DFT results

C6H12F6O8S4Sr (space group C2/c); r2SCAN+rVV10; avg. Bader vol. (Sr): 16.7 Å^3; avg. Bader vol. (H): 6.0 Å^3; avg. Bader vol. (C): 8.5 Å^3; avg. Bader vol. (O): 16.4 Å^3; avg. Bader vol. (S): 10.6 Å^3; avg. Bader vol. (F): 15.0 Å^3
Ba2Cd3Bi4 (space group Cmce); r2SCAN+rVV10; avg. Bader vol. (Ba): 28.8 Å^3; avg. Bader vol. (Cd): 24.1 Å^3; avg. Bader vol. (Bi): 38.4 Å^3
Ra3SrCa2Mo2O12 (space group P-4m2); r2SCAN meta-GGA; avg. Bader vol. (Ra): 25.3 Å^3; avg. Bader vol. (Sr): 18.3 Å^3; avg. Bader vol. (Ca): 10.8 Å^3; avg. Bader vol. (Mo): 8.3 Å^3; avg. Bader vol. (O): 13.9 Å^3
SrTaO3 (space group P4/mbm); r2SCAN meta-GGA; avg. Bader vol. (Sr): 16.3 Å^3; avg. Bader vol. (Ta): 9.9 Å^3; avg. Bader vol. (O): 13.0 Å^3
Ca2Zn7Ga (space group P-4m2); r2SCAN meta-GGA; avg. Bader vol. (Ca): 14.5 Å^3; avg. Bader vol. (Zn): 19.5 Å^3; avg. Bader vol. (Ga): 20.5 Å^3
SnV2Cl6 (space group C2/m); r2SCAN+U+rVV10; avg. Bader vol. (Sn): 22.2 Å^3; avg. Bader vol. (V): 11.5 Å^3; avg. Bader vol. (Cl): 29.1 Å^3
C6H4O2N2 (space group P-1); r2SCAN+rVV10; avg. Bader vol. (C): 9.9 Å^3; avg. Bader vol. (H): 6.4 Å^3; avg. Bader vol. (O): 15.0 Å^3; avg. Bader vol. (N): 12.0 Å^3
CaLa6Zn5 (space group Cmmm); r2SCAN meta-GGA; avg. Bader vol. (Ca): 17.1 Å^3; avg. Bader vol. (La): 27.6 Å^3; avg. Bader vol. (Zn): 30.1 Å^3
FeSn2O2Cl2 (space group C2/m); r2SCAN+U+rVV10; avg. Bader vol. (Fe): 10.2 Å^3; avg. Bader vol. (Sn): 23.1 Å^3; avg. Bader vol. (O): 12.9 Å^3; avg. Bader vol. (Cl): 27.0 Å^3
Cu2InGa3 (space group P-4m2); r2SCAN meta-GGA; avg. Bader vol. (Cu): 15.3 Å^3; avg. Bader vol. (In): 20.1 Å^3; avg. Bader vol. (Ga): 17.4 Å^3
Y6Ge2TeS3 (space group C2/m); r2SCAN meta-GGA; avg. Bader vol. (Y): 16.0 Å^3; avg. Bader vol. (Ge): 34.0 Å^3; avg. Bader vol. (Te): 37.4 Å^3; avg. Bader vol. (S): 29.4 Å^3
La4Ir2Sn3Ge2 (space group C2/m); r2SCAN meta-GGA; avg. Bader vol. (La): 24.3 Å^3; avg. Bader vol. (Ir): 23.3 Å^3; avg. Bader vol. (Sn): 32.9 Å^3; avg. Bader vol. (Ge): 20.2 Å^3
Ca5Sb3 (space group P63/mcm); r2SCAN+rVV10; avg. Bader vol. (Ca): 16.7 Å^3; avg. Bader vol. (Sb): 51.9 Å^3
LiPtRhO4 (space group Imma); r2SCAN meta-GGA; avg. Bader vol. (Li): 3.5 Å^3; avg. Bader vol. (Pt): 12.7 Å^3; avg. Bader vol. (Rh): 11.9 Å^3; avg. Bader vol. (O): 12.8 Å^3
Y2PdTe (space group R3m); r2SCAN+rVV10; avg. Bader vol. (Y): 16.9 Å^3; avg. Bader vol. (Pd): 33.6 Å^3; avg. Bader vol. (Te): 40.7 Å^3
Cs2Li2GeCl6 (space group C2/m); r2SCAN+rVV10; avg. Bader vol. (Cs): 38.9 Å^3; avg. Bader vol. (Li): 3.9 Å^3; avg. Bader vol. (Ge): 16.2 Å^3; avg. Bader vol. (Cl): 35.4 Å^3